{"compound": "NiAs-type vanadium phosphide (10-11) surface", "system": "terminated by a half layer of V, with P beneath", "method": "DFT (r2SCAN)", "local magnetic moment of the topmost V atoms [μB]": 1.67}
{"compound": "MnSO4", "space_group": "Cmcm", "system": "(011) surface, ending in 2 O over 2 O and S", "method": "r2SCAN+U", "local magnetic moment of the topmost Mn atoms [μB]": 4.14}
{"compound": "TiMnFeGe (110) surface", "space_group": "F-43m", "system": "TiMnFeGe-terminated, with TiMnFeGe beneath", "method": "DFT (r2SCAN)", "local magnetic moment of the topmost Ti atoms [μB]": 1.14, "local magnetic moment of the topmost Mn atoms [μB]": 3.79, "local magnetic moment of the topmost Fe atoms [μB]": 2.58}
{"compound": "Cs2CrH4F10 (10-1) surface", "space_group": "P21/c", "system": "F-terminated, with F and H beneath", "method": "r2SCAN+U", "local magnetic moment of the topmost Cr atoms [μB]": 1.59}
{"compound": "Ti3P (001) surface", "space_group": "P42/n", "system": "terminated by Ti (out of TiP), with P (out of TiP) and Ti beneath", "method": "DFT (r2SCAN)", "local magnetic moment of the topmost Ti atoms [μB]": 0.50}
{"compound": "BaMnSbF (102) surface", "space_group": "P4/nmm", "system": "MnF-terminated, with Sb beneath", "method": "r2SCAN+rVV10", "local magnetic moment of the topmost Mn atoms [μB]": 4.22}
{"compound": "PdAu2F8 (11-1) surface", "space_group": "P21/c", "system": "terminated by a half layer of F, with F (out of AuF), Au (out of AuF), a half layer of F and F beneath", "method": "DFT (r2SCAN)", "local magnetic moment of the topmost Pd atoms [μB]": 1.35}
{"compound": "copper selenate (120) surface", "space_group": "P21/m", "system": "O-terminated, with O beneath", "method": "DFT (r2SCAN)", "local magnetic moment of the topmost Cu atoms [μB]": 0.66}
{"compound": "cesium hexachlorotungstate(V)", "space_group": "C2/c", "system": "(133) surface, terminated by 2 Cl (out of CsWCl6), with CsWCl4 (out of CsWCl6) and CsWCl6 beneath", "method": "r2SCAN+U+rVV10", "local magnetic moment of the topmost W atoms [μB]": 0.62}
{"compound": "mikasaite (iron(III) sulfate)", "system": "(10-14) surface, O-terminated, with Fe2O3 beneath", "method": "r2SCAN+U", "local magnetic moment of the topmost Fe atoms [μB]": 3.78}
{"compound": "SrMnAsF (114) surface", "space_group": "P4/nmm", "system": "As-terminated, with Sr beneath", "method": "DFT (r2SCAN)", "local magnetic moment of the topmost Mn atoms [μB]": 4.00}
{"compound": "CaBi2RhO6 (010) surface", "space_group": "P21/c", "system": "terminated by a half layer of O, with O, BiO, CaRh, BiO, O and 2 O beneath", "method": "DFT (r2SCAN)", "local magnetic moment of the topmost Rh atoms [μB]": 0.53}
{"compound": "La2NiMnO6", "space_group": "P21/c", "system": "(111) surface, ending in 2 O over 2 O and O", "method": "r2SCAN+U", "local magnetic moment of the topmost Ni atoms [μB]": 1.62, "local magnetic moment of the topmost Mn atoms [μB]": 2.61}
{"compound": "Fe5Ir (010) surface", "space_group": "Cmmm", "system": "terminated by 2 Fe, with FeIr beneath", "method": "DFT (r2SCAN)", "local magnetic moment of the topmost Fe atoms [μB]": 3.26, "local magnetic moment of the topmost Ir atoms [μB]": 0.81}
{"compound": "Gd3Co2Ge4", "space_group": "C2/m", "system": "(010) surface, ending in Gd3Co2Ge4 over Gd3Co2Ge4", "method": "DFT (r2SCAN)", "local magnetic moment of the topmost Co atoms [μB]": 1.73, "local magnetic moment of the topmost Gd atoms [μB]": 7.10}
{"compound": "La2Co3 (010) surface", "space_group": "Cmce", "system": "La-terminated, with Co beneath", "method": "DFT (r2SCAN)", "local magnetic moment of the topmost Co atoms [μB]": 1.45}
{"compound": "Ba2FeSbS5 (010) surface", "space_group": "Pnma", "system": "Ba-terminated, with S beneath", "method": "r2SCAN+rVV10", "local magnetic moment of the topmost Fe atoms [μB]": 3.50}
{"compound": "La2MgRuO6 (10-14) surface", "space_group": "R-3", "system": "terminated by 2 O, with La2MgRuO2 beneath", "method": "DFT (r2SCAN)", "local magnetic moment of the topmost Ru atoms [μB]": 1.00}
{"compound": "MnPd7 (041) surface", "space_group": "Cmmm", "system": "MnPd7-terminated, with MnPd7 beneath", "method": "DFT (r2SCAN)", "local magnetic moment of the topmost Pd atoms [μB]": 0.26, "local magnetic moment of the topmost Mn atoms [μB]": 4.28}
{"compound": "Lu5Ru2O12", "space_group": "C2/m", "system": "(11-1) surface, ending in Lu over 2 O", "method": "DFT (r2SCAN)", "local magnetic moment of the topmost Ru atoms [μB]": 0.43}
{"compound": "RbVP2S7 (10-1) surface", "space_group": "C2", "system": "P-terminated, with S beneath", "method": "r2SCAN+rVV10", "local magnetic moment of the topmost V atoms [μB]": 0.00}
{"compound": "Cr3B2 (100) surface", "space_group": "P4/mbm", "system": "terminated by a half layer of Cr, with B beneath", "method": "DFT (r2SCAN)", "local magnetic moment of the topmost Cr atoms [μB]": 3.19}
{"compound": "CsNiI3 (11-20) surface", "space_group": "P63/mmc", "system": "I-terminated, with CsNiI beneath", "method": "r2SCAN+U+rVV10", "local magnetic moment of the topmost Ni atoms [μB]": 1.55}
{"compound": "Gd3ScO6 (21-34) surface", "space_group": "R-3", "system": "GdO-terminated, with GdO and O beneath", "method": "DFT (r2SCAN)", "local magnetic moment of the topmost Gd atoms [μB]": 6.76}
{"compound": "BiNiO(AsO4)", "space_group": "P-1", "system": "(12-1) surface, terminated by O (out of 3 O), with Ni, BiO, As, O, 2 O (out of 3 O) and 3 O beneath", "method": "r2SCAN+U", "local magnetic moment of the topmost Ni atoms [μB]": 1.59}
{"compound": "MgTaCoIr", "space_group": "F-43m", "system": "(100) surface, ending in half a plane of CoIr over MgTa", "method": "DFT (r2SCAN)", "local magnetic moment of the topmost Co atoms [μB]": 1.64}
{"compound": "beta-copper(II) pyrophosphate (001) surface", "system": "terminated by a half layer of Cu, with 2 O beneath", "method": "DFT (r2SCAN)", "local magnetic moment of the topmost Cu atoms [μB]": 0.62}
{"compound": "Y211 (001) surface", "space_group": "Pnma", "system": "Ba-terminated, with O beneath", "method": "DFT (r2SCAN)", "local magnetic moment of the topmost Cu atoms [μB]": 0.59}
{"compound": "Co4Si (101) surface", "space_group": "I4/m", "system": "terminated by a half layer of Si, with Co beneath", "method": "DFT (r2SCAN)", "local magnetic moment of the topmost Co atoms [μB]": 1.79}
{"compound": "FeGa4Al (101) surface", "space_group": "I4/mcm", "system": "terminated by a half layer of Ga2Al, with Ga, Fe, Ga, Ga2Al and Ga beneath", "method": "DFT (r2SCAN)", "local magnetic moment of the topmost Fe atoms [μB]": 2.28}
{"compound": "Cu2Cr3TaS8 (10-11) surface", "space_group": "R-3m", "system": "terminated by a half layer of Cr, with Cu beneath", "method": "DFT (r2SCAN)", "local magnetic moment of the topmost Cr atoms [μB]": 2.95}
{"compound": "UNi2Ge2 (001) surface", "space_group": "I4/mmm", "system": "terminated by a half layer of U, with Ge beneath", "method": "DFT (r2SCAN)", "local magnetic moment of the topmost U atoms [μB]": 2.45}